Formula	Case	Method	Remark	Result
a-HfO2 with a surface OH coverage of 6.7 per nm²	reaction O-H* + Hf(MeCp)2Me(OMe) → O-Hf(MeCp)2Me* + MeOH (Hf(MeCp)2Me(OMe) = methoxo(methyl)bis(methylcyclopentadienyl)hafnium) at a full inhibitor layer of bis(dimethylamino)dimethylsilane (bound by SiMe2(NMe2)2 + H* → SiC4H12N* + C2H7N; 1.7 per nm²), less one molecule per cell,, 1.19 nm² periodic slab, gas held at 10 Pa	transition-state theory on optB88-vdW//r²SCAN+rVV10	not checked against measurements; a spectator ligand has slipped on or left its metal; one patch of a glass that a learned potential made; with estimated vibrations	log10(k_rev/s⁻¹) at 250 °C 9.9
bare Co(0001) slab	reaction Ru(C6H6)(chd) → Ru(chd)* + C6H6* (Ru(C6H6)(chd) = (benzene)(1,3-cyclohexadiene)ruthenium), 0.84 nm² periodic slab, gas held at 10 Pa	transition-state theory on optB88-vdW//r²SCAN+rVV10	r2SCAN+rVV10 missed its lab check on sticking probabilities; a higher saddle may lie on the way; crowded by its periodic images; the saddle may be that of another motion	log10(k_rev/s⁻¹) at 250 °C 3.0
TiN (100), bare	reaction MoCp2H2 → MoH2(C5H5)* + C5H5* (MoCp2H2 = bis(cyclopentadienyl)dihydridomolybdenum) at a full inhibitor layer of bis(dimethylamino)dimethylsilane (bound by SiMe2(NMe2)2 → SiC4H12N* + C2H6N*; 1.1 per nm²), 1.78 nm² periodic slab, gas held at 10 Pa	transition-state theory on optB88-vdW//r²SCAN+rVV10	not checked against measurements; with estimated vibrations	log10(k_rev/s⁻¹) at 250 °C -2.9; log10 γ (γ = reaction probability per collision) at 250 °C -19.6
bare Ru(0001)	reaction RuO4 → RuO3* + O* at a full inhibitor layer of acetylacetone (enol) (bound by Hacac → C5H7O2* + ½ H2; 2.5 per nm²), less one molecule per cell,, 1.57 nm² cell, gas at 10 Pa	transition-state theory on rev-vdW-DF2//r²SCAN+rVV10	not checked against measurements; other bonds change too; with estimated vibrations	log10(k_rev/s⁻¹) at 250 °C 2.2
bare Cu(111)	reaction RuO4 → RuO4* (between the inhibitors) at a full inhibitor layer of benzotriazole (bound by benzotriazole → C6H4N3* + ½ H2; 4.7 per nm²), less one molecule per cell,, 1.48 nm² cell, gas at 10 Pa	transition-state theory on r²SCAN+rVV10	not checked against measurements; from a constrained structure, not a true saddle; the inhibitors move aside, over an unknown barrier; the top may be a constrained point on the way into the layer; with estimated vibrations	log10(k_rev/s⁻¹) at 250 °C -12.3; log10 γ (γ = reaction probability per collision) at 250 °C -0.2
bare Mo(110)	reaction Si(OH)(OtBu)3 → C12H27O4Si* + H* (by O-H scission; Si(OH)(OtBu)3 = tris(tert-butoxy)(hydroxy)silane), 1.12 nm² cell, gas at 10 Pa	transition-state theory on rev-vdW-DF2//r²SCAN+rVV10	this method missed its lab check on sticking probabilities; crowded by its periodic images; with estimated vibrations	log10(k_rev/s⁻¹) at 250 °C -5.0; log10 γ (γ = reaction probability per collision) at 250 °C 0.0
bare W(110)	reaction Ta(NMe2)5 → Ta(NMe2)4* + NMe2* (Ta(NMe2)5 = pentakis(dimethylamido)tantalum) at a full inhibitor layer of acetylacetone (enol) (bound by Hacac → C5H7O2* + ½ H2; 2.7 per nm²), less one molecule per cell,, 1.48 nm² cell, gas at 10 Pa	transition-state theory on r²SCAN+rVV10	not checked against measurements; a product has no bond to the surface, and might desorb; with estimated vibrations	log10(k_rev/s⁻¹) at 250 °C 0.1
a-Al2O3 with a surface OH coverage of 7.2 per nm²	reaction O-H* + SiH3Me → O-SiH2Me* + H2 (SiH3Me = methylsilane), 1.11 nm² periodic slab, gas held at 10 Pa	transition-state theory on HSE06-D3(BJ)//r²SCAN+rVV10	r2SCAN+rVV10 missed its lab check on sticking probabilities; a higher saddle may lie on the way; one patch of a glass that a learned potential made; other bonds change too; the slab has a lower form	log10(k_rev/s⁻¹) at 250 °C 0.6; log10 γ (γ = reaction probability per collision) at 250 °C -6.7
methylated amorphous SiO2 with 2.8 Si-CH3/nm² and 1.4 OH/nm² (model of SiOCH)	reaction O-H* + IMe → O* and (IMe·H)* (IMe = 1,3-dimethylimidazol-2-ylidene), 1.45 nm² periodic slab, gas held at 10 Pa	transition-state theory on rev-vdW-DF2//r²SCAN+rVV10	this method missed its lab check on sticking probabilities; one patch of a glass that a learned potential made; the slab may have a lower form	log10(k_rev/s⁻¹) at 250 °C 12.5; log10(r_fwd / s⁻¹) per site at 250 °C, reverse reaction neglected 4.4
non-crystalline Si3N4 with 4.3 surface NH2 and 4.3 surface NH per square nanometer	reaction N-H* + Ru(tmm)(CO)3 → N-Ru(CO)3(tmm·H)* (Ru(tmm)(CO)3 = tricarbonyl(trimethylenemethane)ruthenium), 1.16 nm² periodic slab, gas held at 10 Pa	transition-state theory on HSE06-D3(BJ)//r²SCAN+rVV10	r2SCAN+rVV10 missed its lab check on sticking probabilities; its edge-sharing tetrahedra may be unusually reactive; one patch of a glass that a learned potential made; the reference surface relaxed to a lower form; the saddle may be that of another motion; the slab has a lower form; with estimated vibrations	log10(k_rev/s⁻¹) at 250 °C 5.2
Cu native-oxide surrogate, Cu2O(100) with 5.6 bridging OH per square nanometer	reaction O-H* + MoF6 → O-MoF5* + HF, 1.43 nm² periodic slab, gas held at 10 Pa	transition-state theory on rev-vdW-DF2//r²SCAN+rVV10	this method missed its lab check on sticking probabilities; a spin crossing wasn't calculated	log10(k_rev/s⁻¹) at 250 °C 1.9; log10 γ (γ = reaction probability per collision) at 250 °C 0.0
hydroxylated monoclinic ZrO2(-111) with 4.5 bridging OH nm⁻²	reaction O-H* + SiMe3(NMe2) → O-SiMe3* + HNMe2 (SiMe3(NMe2) = (dimethylamino)trimethylsilane), 1.33 nm² periodic slab, gas held at 10 Pa	transition-state theory on r²SCAN+rVV10	this method missed its lab check on sticking probabilities	log10(k_rev/s⁻¹) at 250 °C -1.2; log10 γ (γ = reaction probability per collision) at 250 °C -5.4